First-principles data

Formula & Symmetry & Functional & Bulk modulus [GPa] \\
\hline
AgAlSn & F$\bar{4}$3m & DFT (PBEsol) & 74 \\